compound	symmetry	system	functional	remark	result
BiSbS2I2	#31	+1% axial strain in the [100] direction	PBE+D3(BJ)	-	ΔE vs. the undeformed cell 0.430 meV atom⁻¹; σ_uniaxial (tensile > 0) 0.469 GPa
ReSTe	R3m	+2% biaxial strain in the (0001) plane, other dimensions held	r²SCAN+D3(BJ)	-	average nearest-neighbour interatomic distance 2.499 Å; shortest Re–X distance (X in the first shell) 2.371 Å; first-shell Re bond distance (max.) 2.371 Å
Zr3NbO8	#115	(001) in-plane biaxial strain of -1%	PET-OMAD-S (machine-learned potential)	-	ΔE vs. the undeformed cell 4.031 meV atom⁻¹; mean in-plane stress σ∥ (positive = tensile) -5.963 GPa
PtMn2Fe	#47	-	DFT-PBEsol	not the ground state; doubtful	calculated density 12.84 g/cm³; average nearest-neighbour interatomic distance 2.407 Å; unit-cell edge length a 2.563 Å; unit-cell edge length b 3.540 Å; unit cell dimension c 5.143 Å; average nearest-neighbor distance at the 12-coordinate Mn site 2.548 Å